{"compound": "antimony pentaselenide", "space_group": "Ama2, No. 40", "method": "HSE", "theoretical minimum direct band gap [eV]": 1.33}
{"compound": "NbAl6", "space_group": "R-3", "method": "r²SCAN", "formation enthalpy [eV atom⁻¹]": -0.11}
{"compound": "CoWTe4", "space_group": "P21/m, No. 11", "method": "r2SCAN+rVV10", "net spin moment [μB per atom]": 0.00}
{"compound": "YCrO4", "space_group": "I41/a", "method": "LAK", "remark": "the magnetic order is undecided", "maximum local moment m_max [μB]": 0.81, "magnetization [T]": 0.00, "E(lowest non-FM order) − E(FM) [meV per magnetic atom]": -1}
{"compound": "PtAlSi", "space_group": "F-43m, No. 216", "method": "r²SCAN", "reflectance difference between polarizations at 800 nm [points]": 0}
{"compound": "Ge4Si5O18", "space_group": "C2, No. 5", "method": "r²SCAN", "formation enthalpy [eV atom⁻¹]": -2.46}
{"compound": "BaCa8Pd", "space_group": "P-31m", "method": "r²SCAN", "net spin moment [μB per atom]": 0.12}
{"compound": "WBO3", "space_group": "R-3c, No. 167", "system": "temperature: 300", "method": "Boltzmann equation in r2SCAN+U", "mean fractional linewidth ⟨Γ/ω⟩ at T = 300 K from the r2SCAN+U phonon Boltzmann equation [%]": 0.61, "proportion of κ_lat due to intermode phonon tunnelling at 300 K (Boltzmann transport, r²SCAN+U) [%]": 0.88}
{"compound": "Cs4BeSb2", "space_group": "R-3m, No. 166", "system": "(10-17)-oriented surface", "method": "r2SCAN+rVV10", "surface energy σ [J/m^2]": 0.26}
{"compound": "LiBe2AlGe4S8Cl8", "space_group": "Cc, No. 9", "system": "temperature: 300", "method": "r²SCAN", "four-phonon contribution to the total scattering rate of heat-carrying phonons at 300 K (BTE, r2SCAN) [%]": 16.0, "mean free path above which phonons carry half of the heat at 300 K (Boltzmann transport, r²SCAN) [nm]": 16.9}
{"compound": "LiSc2Ag", "space_group": "F-43m, No. 216", "method": "r²SCAN", "transparency bandwidth above the lowest plasmon energy [eV]": 0.00, "photon-energy span of the hyperbolic band [eV]": 0.00, "chroma √(a*² + b*²)": 6, "CIELAB L*": 81, "CIELAB a*": 5, "b* value": 0.0}
{"compound": "Mg6CuAg2In2Al", "space_group": "P4/mmm, No. 123", "method": "r²SCAN", "formation enthalpy [eV atom⁻¹]": -0.11}
{"compound": "CsAmO4", "space_group": "P21/c, No. 14", "method": "r²SCAN", "bulk modulus B0 [GPa]": 46}
{"compound": "vanadium dioxyfluoride", "space_group": "Cmcm, No. 63", "method": "r2SCAN+U", "formation enthalpy [eV atom⁻¹]": -2.40}
{"compound": "lithium tantalate", "space_group": "R-3c, No. 167", "system": "(01-15)-oriented surface", "method": "r²SCAN", "remark": "perhaps lowered by a distortion", "surface energy σ [J/m^2]": 1.19}
{"compound": "BaAgScTe3", "space_group": "Cmcm, No. 63", "system": "temperature: 600, bands: hse06, carriers: electrons, doping: 19", "method": "r2SCAN's bands fitted to HSE06's (with spin-orbit coupling)", "band gap used in the calculation (HSE06 with spin-orbit coupling) [eV]": 0.83}
{"compound": "PbO", "space_group": "R3", "measured": "PbO (phase not stated): formation enthalpy -217.32 kJ/mol (298.15 K)", "method": "r²SCAN", "formation enthalpy [eV atom⁻¹]": -1.21}
{"compound": "Cu2F", "space_group": "R-3m, No. 166", "method": "optB86b-vdW", "formation enthalpy [eV atom⁻¹]": -0.69}
{"compound": "BS", "space_group": "R-3m", "method": "rev-vdW-DF2", "formation enthalpy [eV atom⁻¹]": -0.46}
{"compound": "Ag2MgTe2", "space_group": "P-3m1, No. 164", "method": "HSE", "valence band complexity factor Nv*K* from HSE06": 3.4, "hole mass mh along the lowest-mass direction with the HSE06 hybrid functional [m₀]": 0.43, "mh* in the heaviest direction (HSE06) [m₀]": 1.20, "HSE06 minimum direct VB1–VB2 splitting near the VBM [eV]": 0.12, "assured valence-band Fermi surface complexity factor Nv*K* from HSE06": 3.4, "assured valence-band density of states effective mass at the HSE06 level [m₀]": 1.70}
{"compound": "Ba4Ca2Si6O12(CN2)3N2", "space_group": "P-1, No. 2", "method": "PBE0", "remark": "without LO-TO splitting", "highest Γ-point phonon frequency [1/cm]": 2118}
{"compound": "TiAl7", "space_group": "P4/mmm, No. 123", "system": "(1 1 3)-oriented surface", "method": "r²SCAN", "work function φ [eV]": 4.26}
{"compound": "CaSb2Te4", "space_group": "R-3m", "method": "phonons at Γ and the response to a field (r2SCAN+rVV10)", "static dielectric constant used in AMSET": 52.3, "ħω_po [meV]": 18}
{"compound": "Cd4Te3S", "space_group": "Pmm2, No. 25", "method": "Boltzmann equation in r2SCAN+rVV10", "fractional contribution of intermode tunnelling to κph at T = 300 K from the phonon Boltzmann equation in r2SCAN [%]": 2.65, "ratio of κL in the most conductive direction to that in the least conductive at 300 K (Boltzmann transport, r²SCAN)": 1.20, "κ_lat along the lowest-conductivity axis (T = 300 K, BTE, r²SCAN) [W/(m·K)]": 3.03, "average phonon linewidth-to-frequency ratio at 300 K from the Boltzmann transport equation with r2SCAN [%]": 2.61, "orientation-averaged phonon thermal conductivity at 300 K from r²SCAN Boltzmann transport calculations [W/(m·K)]": 3.24}
{"compound": "LiCoB4", "space_group": "Cmmm, No. 65", "method": "r²SCAN", "theoretical density [g/cm3]": 3.73, "cohesive energy [eV atom⁻¹]": 5.32, "electronic density of states at the Fermi level N(EF) [per eV per atom]": 0.281}
{"compound": "AgCuHgGaS4", "space_group": "I-4, No. 82", "system": "wavelength: 1064, thickness: 10", "method": "r²SCAN", "plasma energy (minimum over polarisation directions) [eV]": 2.42, "principal plasma energy ratio ħω_p,mid/ħω_p,max": 1, "transparency bandwidth above the lowest plasmon energy [eV]": 0.00, "optical reflectivity at a wavelength of 1064 nm [%]": 53, "plasmonic quality factor −ε1/ε2 at 1064 nm": 1.07, "CIELAB L*": 49}
{"compound": "MgCoMo4O8", "space_group": "F-43m, No. 216", "method": "r²SCAN", "maximum local moment m_max [μB]": 2.15, "magnetization [T]": 0.00, "E(lowest non-FM order) − E(FM) [meV per magnetic atom]": -2}
{"compound": "cubic antiperovskite Sr3SiO", "space_group": "Pm-3m, No. 221", "method": "r2SCAN+rVV10", "formation enthalpy [eV atom⁻¹]": -1.52}
{"compound": "KIrTe2", "space_group": "R-3m", "method": "HSE", "theoretical band gap [eV]": 1.58}
{"compound": "Be3AlTi4N7", "space_group": "P3m1", "system": "(01-15) surface", "method": "GGA-PBEsol", "surface energy σ [J/m^2]": 1.99}
{"compound": "BeThN2", "space_group": "R-3m, No. 166", "method": "HSE", "theoretical band gap [eV]": 3.35}
{"compound": "Sr4La5C18", "space_group": "C2/m", "system": "(203) surface", "method": "r²SCAN", "surface energy σ [J/m^2]": 0.54}